DFT results

Task: estimate the SevenNet-l3i5 (machine-learned potential) result for WRe₃P₆Sb₂ (Cm) (remark: doubtful: it relaxed to a cell whose proportions differ from the given one's by over 8%).
Answer: Voigt–Reuss–Hill shear modulus 44.82 GPa, Young's modulus E in the Hill approximation 122.0 GPa, Poisson's ratio ν_H in the Hill approximation 0.361, longitudinal sound velocity v_l (polycrystalline) 4.536 km s⁻¹, speed of sound (shear waves, polycrystal) 2.115 km s⁻¹ and Debye temperature (elastic) 280.3 K

Task: estimate the MACE-MPA-0 (machine-learned potential) result for Ag₂PtCu₄Al₃ (P3m1).
Answer: Voigt–Reuss–Hill shear modulus 10.37 GPa, Young's modulus E in the Hill approximation 30.03 GPa, elastic constant C11 128.5 GPa, elastic constant C12 97.78 GPa, elastic constant C13 62.86 GPa and elastic constant C33 168.0 GPa

Q: What does PET-OMAD-S (machine-learned potential) give for Ag₇Al (Fm3̄m)?
A: The Voigt–Reuss–Hill shear modulus is 38.27 GPa, the Young's modulus E in the Hill approximation is 103.2 GPa, the elastic constant C11 is 145.4 GPa, the elastic constant C12 is 96.80 GPa, the elastic constant C44 is 51.91 GPa and the Poisson's ratio ν_H in the Hill approximation is 0.348.

Task: estimate the PET-OMat-S (machine-learned potential) result for NbCr6Ge6 (P6/mmm).
Answer: Voigt–Reuss–Hill shear modulus 98.81 GPa, Young's modulus E in the Hill approximation 247.4 GPa, elastic constant C11 290.2 GPa, elastic constant C12 113.0 GPa, elastic constant C13 89.29 GPa and elastic constant C33 333.5 GPa